Simulation summary

When Ti<sub>2</sub>TaRuO<sub>8</sub> [Immm] is calculated with MACE-MPA-0 (machine-learned potential), the bulk modulus K is 208 GPa.
When MnVN<sub>2</sub> [R-3m] is calculated with SevenNet-l3i5 (machine-learned potential), the bulk modulus K is 300 GPa.
When Li<sub>2</sub>SnGeN<sub>2</sub>O<sub>2</sub> [Pc] is calculated with MACE-MPA-0 (machine-learned potential), the bulk modulus K is 72 GPa.
When Mn<sub>6</sub>ZnGaN<sub>2</sub> [Fm-3m] is calculated with MACE-MPA-0 (machine-learned potential), the bulk modulus K is 141 GPa.
When ordered Mg<sub>0.6</sub>Zn<sub>0.4</sub>O [C2/m] is calculated with rigid-ion Morse (force field), the bulk modulus K is 176 GPa.
When low cristobalite (SiO<sub>2</sub>) is calculated with DFT (PBEsol), the bulk modulus K is 13 GPa. In the lab, it shows a bulk modulus of 16.4 GPa (α-cristobalite, 298 K, adiabatic).
We ran SevenNet-0+D3(BJ) (machine-learned potential) on In<sub>4</sub>Al<sub>2</sub>N<sub>4</sub>AsP [Cm] and found that its bulk modulus K is 87 GPa.
When SnGe<sub>5</sub>Se<sub>2</sub>Te<sub>4</sub> [Cm] is calculated with DFT (PBEsol), the bulk modulus K is 40 GPa.
When Fe<sub>4</sub>Co<sub>2</sub>NiPd [Pmma] is calculated with EAM (force field), the bulk modulus K is 145 GPa.
We ran MACE-MPA-0 (machine-learned potential) on CaZnCd<sub>2</sub>O<sub>4</sub> [P-42m] and found that its bulk modulus K is 89 GPa.
When ordered AlP<sub>0.2</sub>As<sub>0.8</sub> [I-4] is calculated with SevenNet-0 (machine-learned potential), the bulk modulus K is 75 GPa.
When ordered PbSe<sub>0.25</sub>S<sub>0.75</sub> [Pm-3m] is calculated with DFT (PBE), the bulk modulus K is 51 GPa.